- CuSn2As3 (Cc, no. 9), strained +4.5% in shear between [100] and [010]: DFT-HSE06 (remark: doubtful: the k-points may have missed a band edge, or a crossing of bands) theoretical band-gap energy 0.20 eV